DFT results

ωB97X-D3(BJ) run on gas-phase abstraction pathway from SiCl(CH₃)₃ + GeH₃ to Si(CH₃)₃ + GeH₃Cl finished: reaction entropy at 298 K and 1 bar = 8.9 J/(mol K), zero-point contribution to the reaction enthalpy = 4.5 kJ/mol
r²SCAN molecular dynamics run on clean Si₀.₅Ge₀.₅(100) p(2x2) slab with tilted dimers, one impact of a neutral 35 eV Ar atom, incident along the normal, aimed at a point 0.1 Å from the middle of the widest gap between the top atoms, on a line that passes 0.51 Å from Ge 2.9 Å below the top and 1.52 Å from Ge 4.3 Å below the top, slab at 0 K, at the moment of the greatest force on the projectile (remark: one trajectory, not a mean) finished: force on the projectile = 52.2 eV/Å, distance from the projectile to the nearest Ge atom = 1.51 Å, depth of the projectile (below the host's highest atom, negative above it) = 1.71 Å, kinetic energy of the projectile = 7.96 eV